First-principles data

Calculations on a neutral interstitial oxygen atom (Oᵢ) in ordered InAs₀.₅Sb₀.₅ in Pmc2₁ (periodic cell with 32 atoms) with DFT (r2SCAN) yield a largest shift of a host atom of 0.754 Å.
With PBEsol+DMFT, we obtain for Co₃Al₂B₂ in Cmmm a largest lasting moment of a d shell in the paramagnet of 0.191 μB, a largest instantaneous moment of a d shell of 1.380 μB and a mass enhancement of the quasiparticles of 1.346.
Calculations on the (100) surface of ZrTaW2C4 in P21/m (11.9 Å film) with DFT (PBEsol) yield a work function of 4.84 eV.
With BEEF-vdW, we obtain for GdPd₂Si₂ in Fmmm a density of states within about 0.4 eV of the Fermi level of 0.594 states/eV per atom, a spin polarisation near the Fermi level of -18.54 % and a largest spin moment on one atom of 6.775 μB.
Calculations on FeCo₅Ni₂(1 0 0) in I4/mmm (3.5 Å slab) with hybrid DFT (HSE06) (remark: doubtful: it includes the strain energy of another functional's geometry) yield a surface energy of 1.78 J/m2.
Calculations on a phosphorus-for-copper substitution (P_Cu) (site 2 of 2) in kesterite-type Cu₂ZnGeTe₄ (substituted fraction x = 1/8) with DFT (r2SCAN) yield a calculated gap between filled and empty levels of 0.000 eV.
Calculations on ordered In₀.₅Ga₀.₅S₀.₅Te₀.₅ in Pm with DFT (PBEsol) yield a calculated widest gap near the Fermi level of 0.822 eV and a calculated gap between filled and empty levels of 0.822 eV.
With r2SCAN+D3(BJ), we obtain for a neutral indium antisite on the gallium site (In_Ga) (site 1 of 2) in In₂GaSe₂S in P3m1 (periodic cell with 36 atoms) a mean outward shift of the defect site's first shell of neighbours of 0.151 Å and a largest shift of a host atom of 0.164 Å.
With DFT (PBEsol), we obtain for ZrRuIrAl(1 1 0) in F4̄3m (6.6 Å slab) a surface energy of 2.41 J/m2.
Calculations on a silver-for-zinc substitution (Ag_Zn) in ordered Mg₀.₂₅Hg₀.₅Zn₀.₂₅Te in P3m1 (substituted fraction x = 1/4) with DFT-LDA (remark: doubtful: it includes the strain energy of another functional's geometry) yield a substitution energy of 0.89 eV.
With hybrid DFT (HSE06), we obtain for Ag substituting for Na in NaBaGaF6 in P312 (1 in 6) a lattice constant a of 5.633 Å, a lattice constant c of 5.366 Å, a mean distance from the doped site to its 6 nearest neighbours of 2.421 Å and a change in volume per atom of 1.068 %.
Calculations on HfNb₃C₂N₂(0 1 0) in Cm (6.1 Å slab) with DFT (PBEsol) (remark: doubtful: the cells may differ in a second way, such as a distortion that only some of them made, so their differences needn't come from the stated change) yield a density of states within about 0.2 eV of the Fermi level of 0.525 states/eV per atom.
Calculations on dicobalt boride(1 0 0) in I4/mcm (9.8 Å slab) with DFT (PBEsol) yield a mean distance to the nearest neighbour of 2.047 Å, a distance between the film's outermost nuclei of 8.756 Å and a shortest distance between two atoms of 1.990 Å.
Calculations on B20 PdAl with HSE12s yield a density of states within about 0.4 eV of the Fermi level of 0.226 states/eV per atom.
Calculations on ordered WGe₀.₅Si₁.₅(0 1 0) in P2₁/m (9.1 Å slab) with PET-OMAD-S (machine-learned potential) yield a surface energy of 2.07 J/m2.
Calculations on a neutral vacant boron site (Va_B) (site 3 of 3) in PuOsB₄ in Cmmm (periodic cell with 24 atoms) with DFT (r2SCAN) (remark: not the ground state) yield a density of states within about 0.4 eV of the Fermi level of 0.437 states/eV per atom, a spin polarisation near the Fermi level of 49.54 %, a net spin moment of the cell of 17.06 μB and a largest spin moment on one atom of 4.497 μB.